DFT results

Task: estimate the r2SCAN result for Sn3GaNi12 (P4/mmm).
Answer: N(E_F) including spin-orbit coupling 0.50 per eV per atom

Q: What does r²SCAN+rVV10 give for Nd2Sb (I4/mmm) (remark: 4f levels left out)?
A: The N(E_F) including spin-orbit coupling is 0.85 per eV per atom.

Task: estimate the r2SCAN result for SnAgLa2 (P4/mmm).
Answer: N(E_F) including spin-orbit coupling 0.70 per eV per atom

Q: What does r2SCAN give for SnIr2Sc3 (P4/mmm)?
A: The N(E_F) including spin-orbit coupling is 0.32 per eV per atom.

Task: estimate the r2SCAN result for Zn4AuAgLa2 (Amm2).
Answer: N(E_F) including spin-orbit coupling 0.58 per eV per atom

Q: What does r2SCAN give for Ir2NiMg (C2/m)?
A: The N(E_F) including spin-orbit coupling is 0.75 per eV per atom and the cohesion energy calculated with SO coupling is 4.92 eV per atom.

Task: estimate the r2SCAN result for Np2CoCsS4 (Cmcm).
Answer: N(E_F) including spin-orbit coupling 0.21 per eV per atom

Q: What does r2SCAN give for Pt2CuIn (I4/mmm)?
A: The N(E_F) including spin-orbit coupling is 0.27 per eV per atom.